| Crystal | Space group | System | Method | Remark | Radial distance R of the 3 nearest C atoms from B [Å] | Force constant k of the B–C stretch (3 nearest C atoms) [eV/Å²] | Radial distance R of the 3 nearest Si atoms from B [Å] | Force constant k of the B–Si stretch (3 nearest Si atoms) [eV/Å²] | Boron–silicon separation for the 4th to 6th closest neighbouring silicon atoms [Å] | Bond-stretching force constant k between B and its 4th through 6th closest Si atoms [eV/Å²] |
|---|---|---|---|---|---|---|---|---|---|---|
| 4H-SiC | P63mc | B_i defect, 4H host, defect charge +1 | HSE06 | from a small supercell, whose images affect the defect strongly | 1.74 | 4.4 | 2.20 | 6.1 | 2.27 | 2.2 |